Simulation summary

gas-phase dissociative ionization e⁻ + TaCl4(OtBu) → TaCl4 + OtBu⁺ (rearranged) + 2 e⁻ | B2GP-PLYP-D3(BJ)//ωB97X-D3(BJ) (remark: not checked against measurements) | thermochemical threshold energy at 0 K 10.36 eV
amorphous InZnO_x (In/Zn = 2/1), O atom (bonded to 3 In; 2.70 Å from the defect) at an O vacancy holding one H (charge +1; as H on metal; the missing O was bonded to 4 In; nearest metals In at 2.1 Å, In at 2.2 Å, In at 2.6 Å, In at 3.0 Å and In at 3.5 Å) | HSE06 on r²SCAN geometries (remark: such values missed their lab check; a learned potential made the glass) | quadrupole coupling C_Q of ¹⁷O 4.58 MHz
gas-phase formation of CuCl and SiH2ClI from CuI and SiH2Cl2 via ligand exchange | ωB97X-D3(BJ) | reaction entropy at 298 K and 1 bar 7.2 J/(mol K) | zero-point contribution to the reaction enthalpy -1.4 kJ/mol
the aqueous oxidation of the Si-Si bond of SiHF2-SiH3 (a cluster model of silicon) by H2O2, 3 further explicit waters, etchant at 1 mol/L, multistep oxidation | r²SCAN-D4/SMD//B3LYP-D4 (remark: this method missed its lab check) | Gibbs energy barrier at 25 °C (largest rise from the reactants or any minimum reached first) 23.6 kJ/mol | log10 of the Eyring rate per bond in s⁻¹ (25 °C, 1 mol/L of etchant) 8.7
wurtzite ZnO in P63mc, Na on Zn's site, charge -1, no free-carrier scattering, 1e20 defects/cm³ | PBEsol (partly with r²SCAN force constants) + T-matrix and Boltzmann transport (remark: the same calculation in r2SCAN missed its lab check on dopants that give free carriers; the defect's scattering is probably a little low) | lattice thermal conductivity at 300 K (perpendicular to c) 37.7 W/(m K) | lattice thermal conductivity at 300 K (along c) 40.5 W/(m K)
CsCl-type ruthenium aluminide, Si on the Al site (Si_Al) | PBEsol (remark: not checked against measurements) | relaxation volume -2.3 Å³ | slope of the formation energy with tensile biaxial strain in the (001) plane 32 meV/% | slope of the formation energy with tensile strain under uniaxial stress along [100] 11 meV/%
surface reaction CCHCHCHC(ads) + O(ads) → CCHCHCC(ads) + OH(ads) on Mo(110) | harmonic transition-state theory on rev-vdW-DF2 (remark: this method missed its lab check on barriers) | log10 of the forward rate constant in s⁻¹ (200 °C, per site at unit coverages) -3.6 | log10 of the forward rate constant in s⁻¹ (300 °C, per site at unit coverages) -0.7 | log10 of the forward rate constant in s⁻¹ (400 °C, per site at unit coverages) 1.3 | log10 of the backward rate constant in s⁻¹ (300 °C, per site at unit coverages) 5.4
otherwise uncovered (11-20) surface of GaN, reaction H2(g) + Cl* → H* + HCl(g) (exchange with a surface group; the molecule's H atom bonds to the surface group's Cl atom, and the rest of the molecule stays on the surface) at a surface Ga atom, a neighbouring N bears H, 1.14 nm² cell | RPBE//r²SCAN+rVV10 (remark: not checked against measurements; the saddle covers only part of the step) | activation barrier (from the adsorbed state) 1.11 eV | transition-state energy (relative to the separated reactants) 1.19 eV | reverse barrier (from an intermediate) 0.71 eV | overall barrier (largest rise from any state to a later one, desorption included) 1.19 eV